{"formula": "amorphous HfO2 with 6.7 OH per nm²", "case": "reaction O-H* + HfCl4 → O-HfCl3* + HCl at a full inhibitor layer of benzenethiol (bound by PhSH + OH* → C6H5S* + H2O; 4.2 per nm²), less one molecule per cell,, 1.19 nm² cell", "xc": "rev-vdW-DF2//r²SCAN+rVV10", "remark": "not checked against measurements; one patch of a glass that a learned potential made", "reaction energy (from the separated reactants to the separated products) [eV]": 0.62}
{"formula": "CCN* → C2* + N* on Al/Ir-terminated IrAl(110)", "xc": "r²SCAN+rVV10//rev-vdW-DF2", "remark": "the same calculation in rev-vdW-DF2 missed its lab check", "activation barrier from the adsorbed reactant [eV]": 1.91}
{"formula": "dipolar dissociation (DD) channel e + SnI3 → I⁻ + [SnI2]⁺ + e (gas phase, rearranged cation)", "xc": "CCSD(T)//ωB97X-D3(BJ)", "remark": "not checked against measurements", "thermochemical threshold energy at 0 K [eV]": 6.76}
{"formula": "6-atom Ir nucleus on a Ti(0001) substrate", "case": "putative global minimum, unreacted with the surface", "xc": "RPBE", "remark": "the same calculation in r2SCAN+rVV10 missed its lab check; a larger cell may hold a lower, longer shape; the slab's magnetism may be an artefact", "energy to detach one atom as an isolated adatom [eV]": -0.06}
{"formula": "Ru(Me-amd)2(CO)2 adsorbed on Ru(0001)", "case": "Me-amd: N,N'-dimethylacetamidinate", "xc": "RPBE//rev-vdW-DF2", "remark": "the same calculation in rev-vdW-DF2 missed its lab check", "adsorption energy (negative if bound) [eV]": -0.17, "formation energy (against Ru(s), CH4(g), NH3(g), H2O(g) and H2(g)) [eV]": 15.07}
{"formula": "bare Mo(110) versus amorphous Si3N4 with 4.3 NH2 and 4.3 NH per nm²", "case": "initial uptake of MoCl5 after the inhibitor trimethylamine (100 Pa; a full layer wherever it stays), precursor at 10 Pa", "xc": "transition-state theory on optB88-vdW//r²SCAN+rVV10 (no better than guessing on published processes)", "remark": "r2SCAN+rVV10 missed its lab check on sticking probabilities; first steps on ideal surfaces, not a film's selectivity; one patch of a glass that a learned potential made; the slab has a lower form; this approach missed its lab check on selectivity; uptake on Mo(110) may be too high; uptake on Si3N4 may be too high", "log10 of the uptake rate on Mo(110) over that on Si3N4 (250 °C)": 0.0, "log10 of the uptake rate on Mo(110) over that on Si3N4 (400 °C)": 0.0, "log10 of the uptake rate on Mo(110) over that on Si3N4 (550 °C)": 0.4}
{"formula": "BN adsorbed on Mo(321)", "xc": "r²SCAN+rVV10//rev-vdW-DF2", "remark": "the same calculation in rev-vdW-DF2 missed its lab check", "formation energy (against BH3(g), NH3(g) and H2(g)) [eV]": -2.93}
{"formula": "free pair of neutral scandium and palladium atoms", "case": "lowest electronic state found, head-on collision, vs. center-of-mass energy", "xc": "scalar-relativistic MP2", "remark": "not checked against measurements", "distance of closest approach (at 3000 eV) [Å]": 0.4053}
{"formula": "F_O defect in a-In-Zn-O (In/Zn = 1/3)", "case": "O site with d(O–Zn) = 2.02 Å and d(O–In) = 2.11, 2.11, 2.45 Å in the defect-free cell", "xc": "HSE06", "remark": "a learned potential made the glass; not checked against measurements; one site in one model", "reaction energy of filling the O vacancy (negative if favourable) (from ½F2, charge 0 when empty and +1 when filled, Fermi level at the conduction band minimum) [eV]": -4.63, "reaction energy of filling the O vacancy (negative if favourable) (from ½F2, charge +2 when empty and +1 when filled, Fermi level at the conduction band minimum) [eV]": -3.70}
{"formula": "Cl-covered Ge(001)-2×1", "case": "reaction GeH2(g) + Cl* → GeH2Cl* (insertion in a surface bond) at a surface Ge atom, 2.56 nm² cell", "xc": "transition-state theory on ωB97M-V//r²SCAN+rVV10", "remark": "not checked against measurements; a barrierless path may exist; a lower path may exist", "log10 of the rate of crossing the barrier in s⁻¹ (from the gas at 1 Torr, per free site, 300 °C)": 4.7, "log10 of the rate of crossing the barrier in s⁻¹ (from the gas at 1 Torr, per free site, 400 °C)": 4.2, "log10 of the rate of crossing the barrier in s⁻¹ (from the gas at 1 Torr, per free site, 500 °C)": 3.9}
{"formula": "gaseous SnI4", "case": "name: tin tetraiodide", "xc": "B2GP-PLYP-D3(BJ)//ωB97X-D3(BJ)", "remark": "not checked against measurements", "vertical ionization energy [eV]": 9.58, "adiabatic ionization energy [eV]": 9.06, "adiabatic electron affinity [eV]": 2.78}
{"formula": "initially bare NiSi(010), in the setting Pnma, whose b is the shortest axis, after adsorbing 10.6 H per nm²", "case": "1.13 nm² cell", "xc": "r²SCAN+rVV10", "remark": "a rebuilt layer, which a real surface needn't reach; from a provisional projection; the starting surface has a lower form", "mean ICOHP of the intact back bonds to Ni, Si before the modification (surface Si bonded to 1 H of the added atoms) [eV]": -2.22, "mean ICOHP of the intact back bonds to Ni, Si after the modification (surface Si bonded to 1 H of the added atoms) [eV]": -2.25}
{"formula": "gas-phase reaction CH3CH2C(O)CHCHCCH → CHCCHCHCO + C2H5", "xc": "RPBE//PBE0-D3(BJ)", "reaction enthalpy at 298 K [kJ/mol]": 256.1}
{"formula": "indium zinc oxide (amorphous, 5 In per 1 Zn)", "case": "O atom (bonded to 4 In; 3.72 Å from the defect) at interstitial H (charge +1; as a hydroxyl; nearest metals In at 2.6 Å, In at 2.7 Å, In at 2.7 Å, In at 2.8 Å and In at 3.0 Å)", "xc": "HSE06 on r²SCAN geometries", "remark": "such values missed their lab check; a learned potential made the glass", "quadrupole coupling C_Q of ¹⁷O [MHz]": -1.34}
{"formula": "α-GaN", "case": "Rh_i defect, spin-polarized, total moment 2 μB at charge state +1 and 1 μB at charge state 0", "xc": "DD-r²SCAN", "mass-weighted displacement ΔQ between the charge states (+1/0) [amu^½ Å]": 11.34, "largest displacement of an atom between the charge states (+1/0) [Å]": 0.94}
{"formula": "gaseous AlMe2(OSiH3)", "case": "name: dimethyl(siloxo)aluminium", "xc": "ωB97M-V//ωB97X-D3(BJ)", "Al 3p share of the extra electron's orbital in the relaxed anion [%]": 45, "Al 3s share of the extra electron's orbital in the relaxed anion [%]": 18, "H 1s share of the extra electron's orbital in the relaxed anion [%]": 6, "C 2p share of the extra electron's orbital in the relaxed anion [%]": 5, "share of the extra electron's orbital in the relaxed anion that lies outside the free atoms' occupied shells [%]": 16, "root-mean-square radius of the extra electron's orbital in the relaxed anion [Å]": 2.4}